[PBEsol] ScTiMn4 (space group F-43m), neutral scandium antisite on the titanium site, vs. pure elements, 24 atoms/cell: energy of formation = 0.4 eV
[HSE12s] NiCu2Sn4 (space group R-3m), (10-11) slab, 10.8-Å-thick slab: calculated VBM–CBM gap = 0.0 eV
[MS0] K6InTe4Cl (space group P6_3mc) (remark: doubtful: it includes the strain energy of another functional's geometry): heat of formation = -1.2 eV atom⁻¹
[PET-OMAD-S (machine-learned potential)] MgPd5Bi (space group P4/mmm), neutral interstitial magnesium, vs. pure elements, 28 atoms/cell: energy of formation = -1.6 eV
[LDA] Sr2SnO4 (space group P42/ncm), Zn substituting for Sn, 1 in 4 (remark: doubtful: the moment doesn't fit the electron count, so bands are partly filled on this k-mesh): total spin magnetic moment of the cell = 1.778 μB, maximum local spin moment = 0.356 μB
[r2SCAN] HfNAt, substitutional carbon on the nitrogen site in a sheet, 1 of 8 replaced: calculated widest DOS gap near the Fermi level EF = 1.567 eV, calculated ε(lowest unoccupied) − ε(highest occupied) = 0.000 eV
[LDA] Y5Au4Al (space group P4/mmm), (101) surface, 13.9 Å film: E_vac − EF = 3.2 eV
[HSE06] RbKAlF5 (space group Pmmm): calculated widest DOS gap near the Fermi level EF = 8.495 eV, calculated ε(lowest unoccupied) − ε(highest occupied) = 8.495 eV
[r2SCAN+rVV10] MnAl (space group Pm-3m), (110) slab, 14.4-Å-thick slab: E_vac − EF = 4.5 eV
[PET-MAD-S 1.6 (machine-learned potential)] TiNbS4 (space group P2/m) (remark: doubtful: it includes the strain energy of another functional's geometry): E_mix (ref. TiS2 and NbS2, both P-3m1) = 4.288 meV atom⁻¹
[r2SCANh] SnSb2Te4 (space group R-3m): calculated widest DOS gap near the Fermi level EF = 0.614 eV, calculated ε(lowest unoccupied) − ε(highest occupied) = 0.614 eV
[LDA] Mo2AlC (space group R3m), (11-20) slab, 6.0-Å-thick slab: E_vac − EF = 4.3 eV
[PBEsol] PbMn2Cl6 (space group P-31m): cell volume per atom = 25 Å^3/atom
[HSE06] MnNiS4 (space group C2/m), sheet, 2 layers: maximum local spin moment = 3.304 μB
[MACE-MPA-0 (machine-learned potential)] TaPt6Al (space group P4/mmm), neutral aluminum antisite on the platinum site (next to 8 Pt and 4 Ta), vs. pure elements, 32 atoms/cell: energy of formation = 0.0 eV
[PBEsol] MgTi5 (space group P-6m2): density of states within about 0.2 eV of the Fermi energy = 1.025 states/eV per atom